[rev-vdW-DF2] adsorbed BH2 on Me-amd-precovered (2.4 nm⁻²) Ru(10-15), 1.69 nm² cell, Me-amd: N,N'-dimethylacetamidinate: net atoms-in-molecules (AIM) charge of the adsorbate = -0.34 e, work-function difference between the surface with and without the adsorbate = -0.06 eV, highest harmonic wavenumber of the adsorbate = 1671 cm^-1
[rev-vdW-DF2] Co(iPr-dad)2 adsorbed on Co/Si-terminated CoSi(100) precovered with 14.1 Si per nm², 1.56 nm² cell, iPr-dad: 1,4-diisopropyl-1,4-diazabutadiene (remark: the surface itself rearranges): net atoms-in-molecules (AIM) charge of the adsorbate = -0.36 e, work-function difference between the surface with and without the adsorbate = -0.83 eV, highest harmonic wavenumber of the adsorbate = 3100 cm^-1
[rev-vdW-DF2] SiH4 on the Si-terminated (111) surface of CoSi2 precovered with 9.9 Cl/nm², 1.12 nm² cell (remark: the surface itself rearranges; the layer has a lower arrangement that the search missed; may include a further rebuilding of the surface): net atoms-in-molecules (AIM) charge of the adsorbate = 0.01 e, work-function difference between the surface with and without the adsorbate = 0.00 eV, highest harmonic wavenumber of the adsorbate = 2181 cm^-1
[rev-vdW-DF2] RhCl adsorbed on Al/Rh-terminated RhAl(110) precovered with 4.0 Cl per nm², 1.01 nm² cell: net atoms-in-molecules (AIM) charge of the adsorbate = -1.16 e, work-function difference between the surface with and without the adsorbate = 0.31 eV, highest harmonic wavenumber of the adsorbate = 271 cm^-1
[rev-vdW-DF2] HCl on Si-terminated PtSi(011) (cell axes b < a < c) pre-covered with 6.3 Cl/nm², 1.58 nm² cell: net atoms-in-molecules (AIM) charge of the adsorbate = -0.01 e, work-function difference between the surface with and without the adsorbate = 0.19 eV, highest harmonic wavenumber of the adsorbate = 2757 cm^-1
[r2SCAN+rVV10] SiH2Cl2 on OH/H-terminated GaN(10-10), one OH per top Ga and one H per top N, coverage 1.01 per nm², intact (remark: at best metastable, as a reacted form is lower in r2SCAN+rVV10): net QTAIM charge of the adsorbate = 0.03 e, vacuum level shift upon adsorption = 0.62 eV
[rev-vdW-DF2] NiCp(NO) adsorbed on Ni/Si-terminated NiSi(111) precovered with 1.9 (Cp) per nm², 1.54 nm² cell: net atoms-in-molecules (AIM) charge of the adsorbate = -2.11 e, work-function difference between the surface with and without the adsorbate = -0.01 eV, highest harmonic wavenumber of the adsorbate = 3150 cm^-1
[rev-vdW-DF2] SiFI on the Si/Ti-terminated (0001) surface of Ti5Si3 (remark: the program warned about an electronic state): net atoms-in-molecules (AIM) charge of the adsorbate = -0.95 e, ΔWF on adsorption, 1.44 nm² per adsorbate = 0.15 eV, highest harmonic wavenumber of the adsorbate = 547 cm^-1
[rev-vdW-DF2] CH3N/NiAl(100) (Al-terminated): net atoms-in-molecules (AIM) charge of the adsorbate = -1.61 e, ΔWF on adsorption, 1.0 nm² per adsorbate = -0.31 eV, highest harmonic wavenumber of the adsorbate = 2960 cm^-1
[rev-vdW-DF2] Al(CH3CH(CH2)CH3)3 adsorbed on Al-terminated RuAl(100) precovered with 13.6 O per nm², 1.61 nm² cell (remark: the surface itself rearranges; the layer rearranges into a lower form than its reference; an adsorbed state may be short-lived; the search may have missed a lower arrangement of the layer; may include a further rebuilding of the surface): net atoms-in-molecules (AIM) charge of the adsorbate = 0.30 e, work-function difference between the surface with and without the adsorbate = 0.12 eV, highest harmonic wavenumber of the adsorbate = 3014 cm^-1
[rev-vdW-DF2] iridium adatom on Ir(111) with preadsorbed nitrogen at an areal density of 5.8 N atoms/nm², 1.03 nm² cell: net atoms-in-molecules (AIM) charge of the adsorbate = 0.55 e, work-function difference between the surface with and without the adsorbate = -0.44 eV, highest harmonic wavenumber of the adsorbate = 193 cm^-1
[r2SCAN+rVV10] SiH3(NMe2) adsorbed on GaAs(100)-(2×2), ending in As dimers with one H each, coverage 0.78 per nm², intact: net QTAIM charge of the adsorbate = -0.01 e, vacuum level shift upon adsorption = -0.29 eV
[rev-vdW-DF2] HCOOH on the (110) surface of molybdenum precovered with 3.6 PF3 species per nm², 1.12 nm² cell: net atoms-in-molecules (AIM) charge of the adsorbate = -0.87 e, work-function difference between the surface with and without the adsorbate = -0.23 eV, highest harmonic wavenumber of the adsorbate = 3410 cm^-1
[rev-vdW-DF2] SiH2Cl2 adsorbed on Si-terminated C54-TiSi2(111) precovered with 10.3 CH3 per nm², 1.36 nm² cell (remark: the surface itself rearranges; the layer rearranges into a lower form than its reference; an adsorbed state may be short-lived; the layer has a lower arrangement that the search missed; may include a further rebuilding of the surface): net atoms-in-molecules (AIM) charge of the adsorbate = -0.01 e, work-function difference between the surface with and without the adsorbate = 0.26 eV, highest harmonic wavenumber of the adsorbate = 2215 cm^-1
[rev-vdW-DF2] H adatom on Cl-precovered, Si-terminated NiSi2(111) (7.8 Cl/nm²), 1.15 nm² cell: net atoms-in-molecules (AIM) charge of the adsorbate = -0.35 e, work-function difference between the surface with and without the adsorbate = -0.03 eV, highest harmonic wavenumber of the adsorbate = 1747 cm^-1
[rev-vdW-DF2] Rh(hfac)(CO)2 adsorbed on Rh(111) precovered with 0.6 hfac per nm², 1.57 nm² cell, hfac: hexafluoroacetylacetonate: net atoms-in-molecules (AIM) charge of the adsorbate = -0.82 e, work-function difference between the surface with and without the adsorbate = 0.24 eV, highest harmonic wavenumber of the adsorbate = 3062 cm^-1